Computed values

[vdW-DF-cx] CsK2I3 [P-3m1]: Voigt–Reuss–Hill shear modulus = 5.48 GPa, Young's modulus E in the Hill approximation = 14.22 GPa, elastic stiffness c11 = 18.58 GPa, elastic stiffness c12 = 6.02 GPa, elastic stiffness c13 = 10.02 GPa